delafossite-type CuNbN2 (01-12) by r2SCAN => surface energy σ 0.66 J m-2
Li2CaGd3Ru2O12 (space group P1, no. 1) by r2SCAN => formation energy from the elements -2.53 eV atom⁻¹
LaGaSe2 (space group Pm, no. 6), neutral Ga monovacancy, Ga-rich by r2SCAN => energy of formation 0.81 eV
Zn2GeS4 (space group I-42m) by r2SCAN => volumetric mass density 3.70 g/cm³, signed distance to the hull of all other phases (positive above) 7 meV/atom, E_coh 3.39 eV atom⁻¹
NaTlO2 (space group R-3m, no. 166) by vdW-DF-cx => magnetic moment 0.00 Bohr magnetons per atom
Mo5Mn6Si8 (space group Pnma) by r2SCAN => computed band gap 0.00 eV
CaGd4O7 (space group P-1), interstitial N by r2SCAN (remark: with one O atom pushed out of its site) => Eb of one added N atom -3.17 eV, change in cell volume induced by one extra nitrogen atom 4.8 Å^3
Nb5Bi (space group Cmmm, no. 65) by r2SCAN => magnetic moment 0.00 Bohr magnetons per atom
α-MnMoO4-type CrVO4 (space group C2/m) by r2SCAN+U => magnetic moment 0.00 Bohr magnetons per atom
Ba4BiS2 (023) (space group Cmcm, no. 63) by r2SCAN+rVV10 => E_vac − EF 2.20 eV
inverse spinel dizinc stannate (space group Imma, no. 74), Br interstitial by r2SCAN => change in cell volume induced by one extra bromine atom 31.5 Å^3, change in total magnetic moment of the cell on adding one Br atom 0.00 Bohr magnetons
La24In7GaO48 (space group Cm, no. 8) by r2SCANh => volume per atom 16.3 Å^3/atom
Mg7CdZn4O12 (space group P3m1) by r2SCANh => volume per atom 9.7 Å^3/atom
Co2ZnSi (space group Fm-3m) by r2SCAN => volume per atom 10.8 Å^3/atom
Y2NiAlGe5 (space group Amm2, no. 38) by r2SCAN => volumetric mass density 6.02 g/cm³, signed distance to the hull of all other phases (positive above) 53 meV/atom, E_coh 4.55 eV atom⁻¹, N(EF) 0.37 per eV per atom
Mg3Ag4Sn (space group P4/mmm), (001) surface by r2SCAN => surface energy σ 0.87 J m-2
stannite Cu2HgSiTe4 (001) (space group I-42m, no. 121) by BEEF-vdW, on RPBE's structures (remark: relaxed again to a volume 9% larger than its try's) => BEEF-vdW hydrogen adsorption energy E_ads 0.68 eV
niobium stannide (Nb3Sn) (space group P42/n, no. 86) by r2SCAN => volumetric mass density 8.45 g/cm³, signed distance to the hull of all other phases (positive above) 228 meV/atom, E_coh 5.64 eV atom⁻¹, N(EF) 0.72 per eV per atom; vs expt.: Nb3Sn (Cr3Si type, Pm-3n): density = 8.92 g/cm³ (from X-ray cell, X-ray density)
Cd2Si2Sb3P (space group C2), (11-1) surface by r2SCAN => surface energy σ 0.53 J m-2
SiTe (space group P-3m1) by r2SCAN+rVV10 => bulk modulus K 33 GPa
LiHgAsO4 (space group Cmcm, no. 63) by HSE06 => computed Eg^dir 3.37 eV
Ca4CoO6 (space group R-3c) by HSE06 => computed band gap 3.04 eV
Ca2Hf7O16 (space group R-3, no. 148) by HSE06 => magnetic moment 0.00 Bohr magnetons per atom
TaPt8 (space group I4/mmm, no. 139) by r2SCAN => volume per atom 15.4 Å^3/atom